InN$_2$Sc in #156 was studied in HSE12s (remark: doubtful: it includes the strain energy of another functional's geometry), where its energy difference ΔE with respect to the P$\bar{3}$m1 arrangement having 50% dissimilar-atom pairs equals 2.387 meV atom⁻¹.